{"formula": "bixbyite In2O3", "sg": "Ia-3", "case": "Ga on In's site next to interstitial O, charge +1, spin 1/2, on the In site with 6 O at a mean 2.19 Å, about C1 symmetry, nucleus: In with 6 O at 2.09 to 2.23 Å, 3.17 Å from the atom with the most spin", "xc": "r2SCAN on HSE06 geometries", "remark": "the isotropic part lacks core polarization", "¹¹⁵In isotropic hyperfine constant [MHz]": -27.6, "anisotropic ¹¹⁵In hyperfine interaction constant b (A∥ = a + 2b) [MHz]": 0.59}